PBE0-D3(BJ)//ωB97X-D3(BJ) run on metathesis reaction Si(CH3)4 + AlCl3 → SiCl(CH3)3 + Al(CH3)Cl2 in the gas phase (remark: not checked against measurements) finished: enthalpy of the singlet transition state relative to the separated reactants at 298 K = 96.2 kJ/mol
transition-state theory on HSE06-D3(BJ)//r²SCAN+rVV10 run on amorphous Al2O3 surface with an OH density of 7.2 nm⁻², reaction C2H5S* + H2 → EtSH + H* at a full inhibitor layer of ethanethiol (bound by EtSH + OH* → C2H5S* + H2O; 4.5 per nm²), in-plane cell area 1.11 nm², pressure of the gas 10 Pa (remark: r2SCAN+rVV10 missed its lab check on layers' densities and losses; an approximate top, which may be no true saddle; one patch of a glass that a learned potential made; the slab has a lower form) finished: Arrhenius parameter Ea for the rate constant from the adsorbed state at 250 °C = 1.45 eV, lg(k/s⁻¹) for the reaction starting from the adsorbed state, 250 °C = -4.0, lg(k_rev/s⁻¹), T = 250 °C = 4.3, log10 of the reactive uptake coefficient at 250 °C = -17.0
ωB97M-V//ωB97X-D3(BJ) run on gaseous CuOCl (remark: the singlet is spin-contaminated, so the true gap may be twice this) finished: E(singlet) − E(triplet) = 40.3 kJ/mol
LAK on r²SCAN geometries run on amorphous oxide with a metal composition of In:Ga:Zn = 3:2:1, O atom (bonded to 2 Ga and 2 Zn; 3.43 Å from the defect) at interstitial H (charge -1; as H on metal; nearest metals In at 1.7 Å, Zn at 2.8 Å, In at 3.1 Å, Ga at 3.2 Å and Ga at 3.2 Å) (remark: such values missed their lab check; a learned potential made the glass; usually not the lowest form at this charge) finished: ¹⁷O C_Q = -3.09 MHz
RPBE + transition-state theory with r²SCAN vibrations run on orthorhombic PdSi in Pnma, no. 62, off-stoichiometric, +0.2 at.% Pd (remark: the same calculation in r2SCAN missed its lab check on diffusion in compounds; a lower path may exist) finished: local Arrhenius slope at 300 °C, as an activation energy, of the net-transport (not tracer) diffusivity of Pd in the a direction = 1.27 eV, log10 of the mass-transport (non-tracer) diffusion coefficient of Pd along the a axis in cm²/s at 100 °C = -23.6, log10 of the mass-transport (non-tracer) diffusion coefficient of Pd along the a axis in cm²/s at 300 °C = -17.5, log10 of the mass-transport (non-tracer) diffusion coefficient of Pd along the a axis in cm²/s at 400 °C = -15.9
rev-vdW-DF2 run on the reaction CH3CH2CH* → CH3CH2C* + H* on Al-terminated Al3Ta(110) (remark: this method missed its lab check) finished: forward barrier Ea,fwd, referenced to the adsorbed reactant = 0.86 eV
scalar-relativistic r²SCAN run on Be–K pair (neutral atoms, isolated), lowest state identified, spin-unrestricted SCF finished: total spin squared ⟨S²⟩ at an interatomic distance of 0.3 Å = 3.75, total spin squared ⟨S²⟩ at an interatomic distance of 0.35 Å = 3.75, total spin squared ⟨S²⟩ at an interatomic distance of 0.4 Å = 3.75, total spin squared ⟨S²⟩ at an interatomic distance of 0.45 Å = 3.75, total spin squared ⟨S²⟩ at an interatomic distance of 0.5 Å = 3.75, total spin squared ⟨S²⟩ at an interatomic distance of 0.6 Å = 3.75
CCSD(T)//ωB97X-D3(BJ) run on dissociative electron capture by gaseous SnClI to give SnI⁻ and atomic chlorine (remark: not checked against measurements) finished: thermochemical reaction threshold ΔE(0 K) = 2.26 eV
one-shot HSE06 on r²SCAN+rVV10 orbitals and geometries run on unsupported (111) nanosheet comprising 3 cationic layers of orthorhombic Pca21-ZrO2, polar axis along c, 1×2 supercell, 1 O²⁻ transferred from the negative to the positive surface per 92 Å² (remark: not checked against measurements; the k-mesh can miss a band edge) finished: electron affinity (EA) based on the bulk conduction band edge, on the face with positive polarisation charge = 2.37 eV, electron affinity (EA) based on the bulk conduction band edge, on the face with negative polarisation charge = 2.25 eV
transition-state theory with Eckart tunneling on PBE0-D3(BJ)//ωB97X-D3(BJ) run on gas-phase reaction Si(CH3)2(N(CH3)2)2 + Si(NH2)4 → Si(CH3)2(NH2)(N(CH3)2) + Si(NH2)3(N(CH3)2), second reactant: a molecular model of an amino group; surface modeled: silicon nitride (remark: not checked against measurements; one step's saddle wasn't found in DFT) finished: log10 of the high-pressure-limit rate constant (cm³ molecule⁻¹ s⁻¹) at 100 °C = -33.7, log10 of the high-pressure-limit rate constant (cm³ molecule⁻¹ s⁻¹) at 200 °C = -30.1, log10 of the high-pressure-limit rate constant (cm³ molecule⁻¹ s⁻¹) at 300 °C = -27.7, log10 of the high-pressure-limit rate constant (cm³ molecule⁻¹ s⁻¹) at 400 °C = -26.0
scalar-relativistic Hartree-Fock run on Si–W pair (neutral atoms, isolated), state: lowest found, energy reference: free atoms (remark: not checked against measurements) finished: V(r = 0.6 Å) = 807.9 eV, V(r = 0.7 Å) = 477.9 eV, V(r = 0.8 Å) = 299.5 eV
ωB97X-D3(BJ) run on gaseous InMe3(NH3)⁺, doublet, cation of: amminetrimethylindium finished: minimum center–ligand bond length r(In–C) = 2.106 Å, longest In(center)–C(ligand) distance = 2.612 Å, r(In-N) = 2.356 Å, smallest C–In–C bond angle = 96 °, widest angle at indium between two In–C bonds = 155 °, smallest ∠(C–In–N) = 94 °
RPBE ΔSCF on r²SCAN+rVV10 geometries run on gaseous tris(dimethylamido)indium (In(NMe2)3), C atom (bonded to 3 H and N; one of 6 alike), molecule in vacuo (remark: its lab check passed, but lacked some of these elements) finished: C 1s binding energy (referenced to the vacuum level, calibrated to one measured line) = 290.86 eV, C 1s binding energy shift relative to C bonded to 4 H in gas-phase CH4 = 0.02 eV
rev-vdW-DF2 run on c-[C(C(C)(CH3))CHCHC(CH2)CHCH]* → c-[C(C(C)(CH3))CHCC(CH2)CHCH]* + H* on Ru(0001) finished: d(C–H) at the transition state for the bond being cleaved = 1.66 Å, imaginary frequency of the transition state (magnitude, rigid slab) = 886 cm⁻¹, Bader charge on the adsorbate in the transition state (net) = -1.16 e, zero-point energy correction to the forward activation energy = -0.21 eV
ωB97X-D3(BJ) run on gaseous Ru(Me-amd)⁻, quintet, anion of: (N,N'-dimethylacetamidinato)ruthenium finished: zero-point energy EZP = 3.520 eV
GGA-PBEsol run on nonpolar orthorhombic Pbcn polymorph of Hf0.5Zr0.5O2 at an Ti cation fraction of 3.12%, no applied stress, one SQS realization with cell contents Zr16Hf15TiO64 (remark: not checked against measurements) finished: energy above the polar orthorhombic phase (Pca2_1) = 76.6 meV per formula unit
r²SCAN+rVV10 run on tetragonal (P42/nmc) HfO2 with Ba on 6.25% of the cation sites and Mo on 6.25% of the cation sites, stress-free, one quasi-random Hf28Ba2Mo2O64 cell (remark: not checked against measurements; the tetragonal cell is distorted, and is tetragonal only on average) finished: pseudocubic lattice parameter, shortest axis = 5.114 Å, bpc (apc ≤ bpc ≤ cpc) = 5.143 Å, longest pseudocubic lattice parameter = 5.208 Å
transition-state theory on RPBE with PBEsol's prefactor run on single Ru atom adsorbed on V(110) (remark: the same calculation in r2SCAN+rVV10 missed its lab check on barriers; the slab's magnetism may be an artefact) finished: adatom hop rate per path along the easy diffusion direction at 25 °C = 1.3e+06 s⁻¹, adatom hop rate per path along the easy diffusion direction at 100 °C = 2.1e+07 s⁻¹, adatom hop rate per path along the easy diffusion direction at 250 °C = 5.4e+08 s⁻¹, adatom hop rate per path along the easy diffusion direction at 400 °C = 3.2e+09 s⁻¹
harmonic transition-state theory on rev-vdW-DF2 run on the reaction cyclo[CCHCHCHCH]* → cyclo[CCCHCHCH]* + H* on Al/Ni-terminated NiAl(110) (remark: this method missed its lab check on barriers) finished: lg(k_fwd/s⁻¹) at 200 °C = 6.8, lg(k_fwd/s⁻¹) at 300 °C = 8.0, lg(k_fwd/s⁻¹) at 400 °C = 8.8, lg(k_rev/s⁻¹) at 300 °C, site-normalised, unit coverages = 7.9
LAK + Boltzmann transport run on fluorite CoSi2(110) with one adsorbed O atom per cell, 120 Å² surface cell (remark: the same calculation in r2SCAN missed its lab check on pure metals; the bare face reconstructs in this cell) finished: drift-momentum loss fraction 1 − p on electron scattering (specular = 0) = 0.454, ⟨Δρ·d⟩ per surface, average over current directions, thick film = 7.98 μΩ cm nm, thickness-normalized surface resistivity contribution, Δρ·t per surface, thick film, [1-10] current direction = 5.74 μΩ cm nm, thickness-normalized surface resistivity contribution, Δρ·t per surface, thick film, [001] current direction = 10.29 μΩ cm nm, effective diffuse-scattering area per defect = 19.0 Å², increase in ρt over the clean surface, normalized to 1 defect per nm² = 3.33 μΩ cm nm
r²SCAN+rVV10 run on Mo(110) + 3.6 I nm⁻² (terrace), etch step *MoI2 + *I → MoI3(g) (the Mo is an adatom, and takes I from the terrace), 1.12 nm² surface cell finished: interatomic Mo-I distance in the activated complex (bond made by the reaction) = 3.15 Å, Mo–I separation at the saddle point (shortest of 3 bonds broken in the reaction) = 2.85 Å, length of the longest of 3 scissile Mo-I bonds in the transition-state geometry = 3.07 Å, lower bound on ν‡, the imaginary frequency at the saddle point = 12 cm⁻¹
GGA-PBEsol run on O interstitial in a stack of amorphous ZrO2 between two TiN(001) electrodes, 3.2 Å deep in the electrode from interface 1, areal density 8.6×10¹³ cm⁻² (remark: one site in one model) finished: Q_Bader(O) = -1.10 e
ωB97M-V//ωB97X-D3(BJ) run on reaction Ga(NH3)(g) + e⁻ → Ga⁺(g) + NH3(g) + 2e⁻ (remark: not checked against measurements) finished: thermochemical reaction threshold ΔE(0 K) = 6.23 eV
ωB97M-V//ωB97X-D3(BJ) run on CBr3I⁺(g) dissociating from its rearranged geometry to CBr2I(g) and Br⁺(g) (remark: not checked against measurements; the ion is at best metastable) finished: dissociation energy at 0 K = 4.41 eV